{"compound": "Mn2Sb", "space_group": "P4/nmm", "system": "(1 0 0) face, 3.9 Å slab", "method": "DFT-PBEsol", "remark": "not the ground state", "density of states within about 0.2 eV of the Fermi energy [states/eV per atom]": 0.939, "electron spin polarization in an energy window around EF [%]": -33.25, "largest on-site spin moment [μ_B]": 3.274}
{"compound": "Hg3O2Cl2", "space_group": "P2_1/c", "system": "(0 0 1) face, 9.6 Å slab", "method": "PBE+D3", "remark": "doubtful: the cells may differ in a second way, such as a distortion that only some of them made, so their differences needn't come from the stated change", "CBM depth below vacuum [eV]": 5.23}
{"compound": "WN", "space_group": "P6_3mc", "system": "(10-10) face, 10.0 Å slab", "method": "DFT-PBEsol", "density of states within about 0.4 eV of the Fermi energy [states/eV per atom]": 0.605}
{"compound": "hcp Pb", "system": "(0001) face, 14.9 Å slab", "method": "DFT-PBE", "average distance from each atom to its closest neighbor [angstrom]": 3.473, "slab thickness between the outermost nuclei [angstrom]": 11.65, "min. internuclear distance [angstrom]": 3.464}
{"compound": "ThGeTe", "space_group": "I4/mmm", "method": "DFT-PBEsol", "average volume per atom [Å³/atom]": 26.3}
{"compound": "Cs2PbCdBr3Cl3", "space_group": "Cmmm", "method": "PET-OMat-S (machine-learned potential)", "maximum zone-centre vibrational frequency of the computational cell [cm⁻¹]": 222.0}
{"compound": "SnHgSe2", "space_group": "Cm", "system": "freestanding sheet, 4 ML", "method": "PBE+D3(BJ)", "effective mass of electrons [m_e]": 0.22}
{"compound": "Mg2SnBr6", "space_group": "C2/m", "system": "freestanding sheet, 1L", "method": "PBE+D3", "calculated band gap [eV]": 2.89}
{"compound": "MgZnNF", "space_group": "P-6m2", "method": "HSEsol", "calculated band gap [eV]": 1.00}
{"compound": "GaAlB4N6", "space_group": "Cm", "system": "neutral N vacancy (site 4 of 6), 36-atom cell, from the pure elements", "method": "MACE-MPA-0 (machine-learned potential)", "formation enthalpy [eV]": 4.13}
{"compound": "ordered Ga0.5Al0.5Sb", "space_group": "Pmc2_1", "system": "(0 1 0) face, 22.7 Å slab", "method": "PBE+D3(BJ)", "CBM depth below vacuum [eV]": 3.82}
{"compound": "ZrCuSiAs", "space_group": "P4/nmm", "system": "(100) surface, 3.6 Å film", "method": "RPBE", "density of states within about 0.2 eV of the Fermi energy [states/eV per atom]": 0.655}